Computed values

1. ScAl7N8 in Cm, interstitial Si atom, ordered alloy: DFT-r2SCAN (remark: the spin is unsure; a lower state may be missing; the guest may have taken a host atom's site; this charge state isn't settled) μ_Si in the PAW sphere at defect charge state q = +3 0.00 Bohr magnetons
2. wurtzite GaN in P63mc, Si on N's site: DFT-r2SCAN (remark: the spin is unsure) μ_Si in the PAW sphere at defect charge state q = +1 0.39 Bohr magnetons, μ_Si in the PAW sphere at defect charge state q = 0 0.19 Bohr magnetons